1. self-supporting (110)-cut sheet of orthorhombic HfO2 (polar space group Pmn2_1, No. 31) made up of 5 layers of cations, Miller indices referred to a 3.4 × 5.1 × 3.8 Å cell, 2 H2O adsorbed per 47 Å² surface cell on each side: r2SCAN+rVV10 (remark: not checked against measurements) projection of the mid-slab polar displacement onto its bulk direction, normalized by the bulk magnitude 91 %, magnitude of the cation off-centring relative to the anions, parallel to the surface, at the centre of the film 0.286 angstrom, absolute out-of-plane polar displacement of the cations with respect to the anions at mid-film 0.001 angstrom
2. Pca2_1 Hf0.5Zr0.5O2 (001) slab in vacuum (6 cation layers), polar c axis, alternating Hf and Zr planes, 1×2 supercell, 3 OH⁻ adsorbed on the positive surface and 3 H⁺ on the negative surface per 53 Å² cell: r2SCAN+rVV10 (remark: not checked against measurements) projection of the mid-slab polar displacement onto its bulk direction, normalized by the bulk magnitude 163 %, magnitude of the cation off-centring relative to the anions, parallel to the surface, at the centre of the film 0.042 angstrom, mid-film polar displacement δz (cations relative to anions, z toward the positive face) 0.472 angstrom